Crystal; Space group; System; Method; Result
geikielite (magnesium titanate); R-3; -3.6% uniaxial strain along [1-100], other dimensions held; AM05; "strain energy 14.01 meV per atom; σ (uniaxial, tension positive) -12.38 GPa"
orthorhombic indium vanadate; -; +2.25% shear strain between [010] and [001]; SCAN+rVV10; "strain energy 0.854 meV per atom; shear stress 0.972 GPa"
D019 Co3W; P6_3/mmc; -2% uniaxial strain along [0001]; EAM (force field); "strain energy 4.658 meV per atom; σ (uniaxial, tension positive) -6.200 GPa"
monoclinic Ag2B2SeTe3; C2; +3% biaxial strain in the (001) plane, other dimensions held; PET-OMat-S (machine-learned potential); "strain energy 14.83 meV per atom; avg. in-plane stress (+ = tension) 3.231 GPa"
cubic SiN2; Pa-3; +2.4% biaxial strain in the (001) plane; LDA; "strain energy 20.14 meV per atom; avg. in-plane stress (+ = tension) 18.26 GPa"
rhombohedral Ga3InTe2Se2; R3m; -0.5% biaxial strain in the (0001) plane; PET-OMat-S+D3(BJ) (machine-learned potential); "strain energy 0.324 meV per atom; avg. in-plane stress (+ = tension) -0.388 GPa"
K2GeCl6; I4/m; +1.5% shear strain between [100] and [001]; r²SCAN; "strain energy 0.128 meV per atom; shear stress 0.119 GPa"
tetragonal Hg4MgSTe4; I-4m2; -0.75% biaxial strain in the (001) plane; MACE-MPA-0 (machine-learned potential); "strain energy 0.493 meV per atom; avg. in-plane stress (+ = tension) -0.308 GPa"